Relaxed structures from a DFT study of Mo(CO)6 adsorbed on a free monolayer of h-BN

They can include metastable forms and reference structures, such as a clean host or a free molecule. Learned potentials proposed many of the starting structures, and made any amorphous part.

A slab (B25C6MoN25O6), relaxed in r2SCAN+rVV10 with the first atom held:
63
Lattice="12.5026 0 0 -6.2513 10.8276 0 0 0 21" pbc="T T F"
B 0 1.444 5.028
N 1.251 0.723 5.034
N 3.751 0.723 5.033
N 6.252 0.723 5.047
N 8.753 0.723 5.041
N 11.253 0.723 5.025
B 2.502 1.444 5.033
B 5.001 1.444 5.042
B 7.502 1.445 5.044
B 10.002 1.445 5.029
N 0 2.888 5.035
N 2.501 2.888 5.039
N 5.001 2.888 5.045
N 7.502 2.888 5.04
N 10.002 2.888 5.018
B -1.251 3.61 5.03
B 1.251 3.611 5.033
B 3.752 3.611 5.037
B 6.252 3.61 5.043
B 8.752 3.61 5.032
N -1.25 5.053 5.04
N 1.25 5.053 5.031
N 3.751 5.054 5.027
N 6.252 5.054 5.042
N 8.752 5.054 5.038
B -2.501 5.776 5.04
B 0.001 5.776 5.039
B 2.501 5.775 5.036
B 5.001 5.775 5.038
B 7.502 5.776 5.041
N -2.5 7.219 5.039
N 0 7.219 5.046
N 2.501 7.219 5.045
N 5.002 7.219 5.042
N 7.502 7.219 5.039
B -3.75 7.941 5.033
B -1.25 7.941 5.044
B 1.251 7.941 5.048
B 3.751 7.941 5.045
B 6.252 7.941 5.041
N -3.75 9.384 5.02
N -1.25 9.385 5.044
N 3.751 9.385 5.045
N 6.252 9.385 5.04
B -5 10.105 5.03
B -2.501 10.106 5.034
B 0 10.106 5.048
B 2.501 10.107 5.046
B 5.001 10.107 5.037
N 1.251 9.385 5.051
O 11.005 2.1 8.014
O 2.51 4.488 8.027
O -3.666 10.661 8.021
C 2.076 0.672 8.604
C -0.517 2.114 8.598
C 2.029 3.632 8.609
Mo 1.19 2.136 9.745
C 0.368 0.674 10.928
C 2.854 2.157 10.947
C 0.328 3.569 10.935
O 3.775 2.167 11.621
O -0.149 4.363 11.602
O 6.163 10.692 11.589

A slab (B25C6MoN25O6), relaxed in r2SCAN+rVV10 with the first atom held:
63
Lattice="12.5026 0 0 -6.2513 10.8276 0 0 0 21" pbc="T T F"
B 0 1.444 5.028
N 1.25 0.722 5.03
N 3.751 0.722 5.01
N 6.251 0.722 5.027
N 8.752 0.722 5.028
N 11.252 0.722 5.028
B 2.502 1.444 5.017
B 5.001 1.444 5.021
B 7.501 1.444 5.029
B 10.002 1.445 5.022
N 0 2.888 5.028
N 2.5 2.888 5.012
N 5.001 2.888 5.026
N 7.502 2.888 5.031
N 10.002 2.888 5.014
B -1.251 3.611 5.015
B 1.251 3.61 5.021
B 3.751 3.609 5.023
B 6.251 3.61 5.031
B 8.752 3.61 5.024
N -1.25 5.053 5.005
N 1.25 5.053 5.026
N 3.751 5.053 5.029
N 6.251 5.053 5.033
N 8.752 5.053 5.026
B -2.5 5.775 5.019
B -0.001 5.775 5.019
B 2.501 5.776 5.027
B 5.001 5.775 5.031
B 7.502 5.775 5.031
N -2.501 7.219 5.026
N 0 7.219 5.024
N 2.501 7.219 5.026
N 5.001 7.219 5.027
N 7.502 7.219 5.031
B -3.751 7.94 5.029
B -1.25 7.941 5.026
B 1.25 7.941 5.025
B 3.751 7.941 5.021
B 6.251 7.941 5.026
N -3.751 9.384 5.029
N -1.25 9.384 5.026
N 1.25 9.384 5.026
N 3.751 9.384 5.009
N 6.251 9.384 5.017
B -5.001 10.106 5.024
B -2.5 10.107 5.022
B 0 10.106 5.026
B 2.501 10.106 5.021
B 5.001 10.105 5.018
O 2.67 1.634 8.012
O -1.482 3.754 8.01
O 5.01 9.933 8.019
C 1.691 1.586 8.598
C -0.947 2.934 8.597
C 5.457 10.806 8.603
Mo -0.015 1.503 9.742
C 0.895 0.103 10.938
C 10.821 1.422 10.938
C 0.748 2.994 10.929
O 9.899 1.379 11.609
O 1.171 3.82 11.593
O -4.853 10.155 11.607

A slab (B25C6MoN25O6), relaxed in r2SCAN+rVV10 with the first atom held:
63
Lattice="12.5026 0 0 -6.2513 10.8276 0 0 0 21" pbc="T T F"
B 0 1.444 5.028
N 1.25 0.721 5.039
N 3.751 0.721 5.045
N 6.251 0.721 5.038
N 8.752 0.722 5.015
N 11.252 0.722 5.033
B 2.5 1.444 5.039
B 5.001 1.444 5.037
B 7.502 1.443 5.02
B 10.002 1.443 5.018
N 0 2.887 5.013
N 2.5 2.887 5.033
N 5.001 2.887 5.028
N 7.502 2.887 5.016
N 10.002 2.887 5.016
B -1.249 3.609 5.017
B 1.25 3.609 5.026
B 3.751 3.609 5.032
B 6.25 3.609 5.021
B 8.751 3.608 5.02
N -1.251 5.052 5.022
N 1.25 5.052 5.029
N 3.751 5.052 5.031
N 6.251 5.053 5.019
N 8.752 5.052 5.037
B -2.5 5.774 5.035
B 0 5.774 5.031
B 2.5 5.774 5.033
B 5.001 5.774 5.03
B 7.5 5.774 5.034
N -2.501 7.218 5.045
N 0 7.218 5.038
N 2.5 7.218 5.034
N 5.001 7.218 5.036
N 7.501 7.218 5.043
B -3.751 7.94 5.047
B -1.25 7.939 5.043
B 1.25 7.94 5.034
B 3.75 7.94 5.033
B 6.251 7.94 5.041
N -1.25 9.383 5.046
N 1.25 9.383 5.026
N 3.75 9.384 5.026
N 6.251 9.383 5.043
B -5.001 10.105 5.045
B -2.501 10.105 5.048
B 0 10.105 5.037
B 2.5 10.104 5.023
B 5 10.105 5.035
N -3.751 9.383 5.05
O -1.239 3.483 8.015
O 6.571 3.696 8.033
O 2.468 10.372 8.04
C 8.772 0.533 8.608
C 10.386 3.033 8.591
C 7.411 3.172 8.601
Mo 8.862 2.253 9.733
C 10.266 1.353 10.93
C 7.382 1.502 10.939
C 8.944 3.925 10.921
O 11.041 0.855 11.604
O 6.563 1.089 11.617
O 8.985 4.848 11.59
